DFT results

SnPb₅SiC [I-4, no. 82]
functional: PET-OMat-S (machine-learned potential)
K0: 39 GPa

LaZrCo2Si2 [P-3m1], -3% biaxial strain in the (0001) plane, other dimensions held
functional: LDA
density of electronic states g(E) within roughly 0.2 eV on either side of the Fermi level: 0.865 states/eV per atom

In5GaAs6 [C222]
functional: PBEsol
frequency of the lowest Γ-point optical mode (negative values denote imaginary frequencies): 48.47 cm-1
direction-averaged lattice contribution to the thermal conductivity at 300 K: 14.15 W m-1 K-1
directionally averaged lattice thermal conductivity at 300 K without isotope scattering: 14.17 W m-1 K-1

MgCdZn₂S₄ [I-42m, no. 121], [110] axis strained uniaxially by -0.75%
functional: PBEsol
remark: without LO-TO splitting
highest phonon wavenumber at q = 0 (without LO–TO splitting): 371 cm-1